1. MgSn2O3 (P3m1): GW (G0W0@HSE06) computed band gap 2.49 eV
2. K2AlGaSe4 (C2), C2 order with 33% unlike pairs: DFT-HSE06 computed band gap 3.58 eV
3. C42H24N16Se2 (P-1): rVV10 computed band gap 0.00 eV
4. plutonium diselenide (P4/nmm), (001)-plane biaxial strain: +1.5%: TASK computed band gap 0.00 eV
5. Sr4Ir4Ga2SiGe (I4mm): HISS+SOC computed band gap 0.00 eV
6. BeHgSnSe4 (I-4): DFT-r2SCAN computed band gap 1.04 eV
7. Mn2IrRh2PtAl2 (P-4m2), P-4m2 atomic arrangement with 100% mixed pairs: HSEsol computed band gap 0.00 eV
8. HZO (Cmmm): DFT (LDA) computed band gap 3.57 eV